Crystal  System  Method  Remark  Removal energy at the easiest site found, with any ligands taken from the surface [eV]
initially unpassivated platinum (110) surface with chlorine adsorbed to an areal density of 9.2 atoms/nm²  removal of one surface atom as PtCl4(g), 0.87 nm^2 surface supercell  r2SCAN+rVV10  not checked against measurements; an upper bound; its electronic state is in doubt  4.70
initially unpassivated silver (111) surface with chlorine adsorbed to an areal density of 6.9 atoms/nm²  removal of one surface atom as Ag(g), 0.86 nm^2 surface supercell  RPBE//r2SCAN+rVV10  not checked against measurements; an upper bound  1.80
rearranged bare (010)-oriented beta-Ga2O3 surface after adsorbing 20.4 × 10¹⁴ H atoms/cm²  removal of one surface atom as H2O(g), 1.37 nm^2 surface supercell  rev-vdW-DF2//r2SCAN+rVV10  not checked against measurements; a rebuilt layer, which a real surface needn't reach; an upper bound  0.58
Si0.5Ge0.5(100) with 3.3 O atoms per nm² adsorbed onto its 2×1 phase of doubly H-occupied dimers (one H on each atom)  removal of one surface atom as SiH(g), 1.23 nm^2 surface supercell  r2SCAN+rVV10  not checked against measurements; a rebuilt layer, which a real surface needn't reach; an upper bound; one random arrangement of the alloy  6.61
rearranged OH-bearing amorphous Ta2O5 surface at an adsorbed HF coverage of 3.1 nm⁻²  removal of one surface atom as H2O(g), 1.27 nm^2 surface supercell  HSE06//r2SCAN+rVV10  not checked against measurements; an upper bound; one patch of a glass that a learned potential made  0.85
initially bare Cu(111), after adsorbing 18.2 F per nm²  removal of one surface atom as CuF(g), 0.66 nm² cell  rev-vdW-DF2//r2SCAN+rVV10  not checked against measurements; a rebuilt layer, which a real surface needn't reach; an upper bound  2.85
initially clean monoclinic HfO2(-111) with 6.9 HCl per nm² adsorbed  removal of one surface atom as H2O(g), 1.31 nm^2 surface supercell  HSE06//r2SCAN+rVV10  not checked against measurements; a rebuilt layer, which a real surface needn't reach; an upper bound  1.12
initially unpassivated aluminum (111) surface with nitrogen adsorbed to an areal density of 1.2 atoms/nm²  removal of one surface atom as Al(g), 0.83 nm^2 surface supercell  rev-vdW-DF2//r2SCAN+rVV10  not checked against measurements; a rebuilt layer, which a real surface needn't reach; an upper bound  3.94
initially bare AlN(10-10), after adsorbing 4.3 HF per nm²  removal of one surface atom as AlF3(g), 0.93 nm² cell  HSE06//r2SCAN+rVV10  not checked against measurements; an upper bound  6.98
F-substituted, OH-terminated amorphous InGaZnO4 (rearranged, 6.9 OH nm⁻² replaced)  removal of one surface atom as InF3(g), 1.16 nm^2 surface supercell  RPBE//r2SCAN+rVV10  not checked against measurements; an upper bound; one patch of a glass that a learned potential made  3.06
otherwise clean, siloxane-terminated (0001) surface of α-quartz SiO2 at an adsorbed HBr coverage of 3.5 nm⁻²  removal of one surface atom as H2O(g), 1.44 nm^2 surface supercell  r2SCAN+rVV10  not checked against measurements; a rebuilt layer, which a real surface needn't reach; an upper bound  1.59
Cl-passivated Si(111) slab, one Cl per top Si atom, with 6.9 Cl per square nanometre adsorbed on it  removal of one surface atom as SiCl3(g), 1.15 nm^2 surface supercell  HSE06//r2SCAN+rVV10  not checked against measurements; a rebuilt layer, which a real surface needn't reach; an upper bound  1.30
originally adsorbate-free amorphous Al2O3 following oxygen-to-fluorine exchange (7.2 O removed per nm², 2 F added per O removed)  removal of one surface atom as AlF3(g), 1.11 nm^2 surface supercell  HSE06//r2SCAN+rVV10  not checked against measurements; a rebuilt layer, which a real surface needn't reach; an upper bound; one patch of a glass that a learned potential made; the slab may be too thin  4.61
β-Si3N4(0001) surface bearing 6.0 NH2 and 6.0 NH per nm², with 4.0 HCl per nm² adsorbed  removal of one surface atom as SiCl4(g), 1.50 nm^2 surface supercell  rev-vdW-DF2//r2SCAN+rVV10  not checked against measurements; an upper bound  4.10
hydroxylated m-ZrO2(-111) (4.5 bridging OH/nm²) after adsorption of 3.0 HF/nm²  removal of one surface atom as H2O(g), 1.33 nm^2 surface supercell  rev-vdW-DF2//r2SCAN+rVV10  not checked against measurements; a rebuilt layer, which a real surface needn't reach; an upper bound  1.09
initially bare InP(110), after adsorbing 2.7 Cl per nm²  removal of one surface atom as PCl3(g), 1.47 nm² cell  RPBE//r2SCAN+rVV10  not checked against measurements; a rebuilt layer, which a real surface needn't reach; an upper bound  2.97
reconstructed hydroxylated (0001) surface of hexagonal La2O3, carrying OH groups, following adsorption of 3.3 HCl per nm²  removal of one surface atom as H2O(g), 1.20 nm^2 surface supercell  rev-vdW-DF2//r2SCAN+rVV10  not checked against measurements; a rebuilt layer, which a real surface needn't reach; an upper bound  1.37
TiN(100) slab, initially bare, with O surface coverage of 22.4 atoms per square nanometre  removal of one surface atom as TiO2(g), 0.71 nm^2 surface supercell  rev-vdW-DF2//r2SCAN+rVV10  not checked against measurements; a rebuilt layer, which a real surface needn't reach; an upper bound; the slab may be too thin  7.68
initially unpassivated, dimerized diamond (100) in the symmetric (2×1) structure, after adsorbing 11.9 fluorine atoms per nm²  removal of one surface atom as CF(g), 1.01 nm^2 surface supercell  rev-vdW-DF2//r2SCAN+rVV10  not checked against measurements; an upper bound; r2SCAN+rVV10's magnetism here may be an artefact  8.51
RuAl(110) slab, initially bare, with F surface coverage of 12.0 atoms per square nanometre  removal of one surface atom as RuF5(g), 1.00 nm^2 surface supercell  r2SCAN+rVV10  not checked against measurements; a rebuilt layer, which a real surface needn't reach; an upper bound; r2SCAN+rVV10's magnetism here may be an artefact  14.28
initially unpassivated tungsten (110) surface with fluorine adsorbed to an areal density of 28.3 atoms/nm²  removal of one surface atom as WF4(g), 0.85 nm^2 surface supercell  r2SCAN+rVV10  not checked against measurements; a rebuilt layer, which a real surface needn't reach; an upper bound  4.41
initially bare cubic TaN(100), after replacing 7.8 N per nm² by O  removal of one surface atom as Ta(g), 0.77 nm² cell  RPBE//r2SCAN+rVV10  not checked against measurements; a rebuilt layer, which a real surface needn't reach; an upper bound; the starting surface has a lower form  10.69
hydroxylated wurtzite ZnO(0001) with 5.6 bridging OH per nm², after adsorbing 3.7 HCl per nm²  removal of one surface atom as H2O(g), 1.08 nm^2 surface supercell  RPBE//r2SCAN+rVV10  not checked against measurements; a rebuilt layer, which a real surface needn't reach; an upper bound; the polar slab has an unscreened field  0.77
surface formed by adsorbing 7.1 Cl per nm² on clean NiSi(010) (Miller indices in the Pnma cell whose shortest axis is b)  removal of one surface atom as NiCl2(g), 1.13 nm^2 surface supercell  rev-vdW-DF2//r2SCAN+rVV10  not checked against measurements; a rebuilt layer, which a real surface needn't reach; an upper bound; the starting surface has a lower form  4.43